Calculated properties

Compound & Case & Method & Remark & Arrhenius activation energy of the gaseous product's desorption step, 250 °C [eV] & log10 of the desorption rate constant of the gaseous product in s⁻¹ at 250 °C \\
\hline
amorphous SiO2 with 4.1 OH per nm² & reaction OH* + MeSO3H → O3SMe* + H2O (MeSO3H = methanesulfonic acid), 1.45 nm² cell, gas at 10 Pa & transition-state theory on ωB97M-V//r2SCAN+rVV10 & not checked against measurements; one patch of a glass that a learned potential made; the slab has a lower form & 0.31 & 12.0 \\